Ga2Ti5N3 (R-3m), neutral N vacancy, N-rich by r2SCAN -> formation energy 3.65 eV
RbNa5Bi2 (P3m1, trigonal) by r2SCAN+rVV10 -> elongation of the equilibrium shape 1, flatness of the equilibrium shape 1.54, share of the equilibrium shape on its main form of face 54 %, mean surface energy of the equilibrium shape 0.25 J/m², formation energy of a 5 nm particle -0.394 eV per atom
Bi2O2Te (I4/mmm), Sb on Te's site by the study of a defect (r2SCAN, against HSE06's band edges) -> defect's formation energy in mid-gap, under the growth that favours it 1.79 eV
LuBiO3 (R3c) by HSE06 -> calculated band gap 4.25 eV
strontium oxyorthosilicate (Sr3SiO5) (I4/mcm, tetragonal) by r2SCAN+U ΔSCF, scaled to measurement -> estimated energy of Ce³⁺'s lowest 4f-5d absorption 2.81 eV
Rh3InSnSe2 (R-3m) by the study of doping limits (r2SCAN, against HSE06's band edges) -> p-type doping limit above the valence-band top -0.25 eV, n-type doping limit below the conduction-band bottom 0.14 eV
Ag2CdGeTe2Se2 (C2, monoclinic) by HSE06 -> calculated least direct gap 0.95 eV, calculated band gap with spin-orbit coupling 0.78 eV
Hg3BeTe4 (I-42m, tetragonal) by HSE06 -> calculated least direct gap 0.87 eV
ThHf2N3 (P-3m1) by r2SCAN -> calculated band gap 0.00 eV
molybdenum oxide trifluoride (MoOF3) (Cmcm, orthorhombic) by HSE06+D3 -> volume 13.1 Å³ per atom
BaZrTeO6 (P312, trigonal) by r2SCAN+rVV10 -> density 5.22 g/cm³, energy above competing phases 23 meV/atom, cohesive energy 5.67 eV/atom
Sc2MgO (R-3m, rhombohedral) by PBEsol -> shear modulus 42 GPa, Young's modulus 107 GPa